vacuum-separated Hf0.5Zr0.5O2 (100) slab containing 7 cation planes and constructed from the antipolar orthorhombic structure (space group Pbca), indices based on a 10.0 × 5.2 × 5.1 Å unit cell, layered Hf/Zr ordering, bare surfaces; r2SCAN+rVV10 (remark: not checked against measurements); magnitude of the vacuum-level offset between the two faces: 0.17 eV
freestanding (100)-oriented film of rocksalt AlN (Fm-3m, 8 cation layers thick), 2×2 slab model with a 32 Å² cross section, 2 H2O added to each of its two faces; PBEsol on r2SCAN+rVV10 geometries (remark: not checked against measurements; it may have no barrier to the lower form; sensitive to the arrangement of H; only metastable); magnitude of the vacuum-level offset between the two faces: 0.00 eV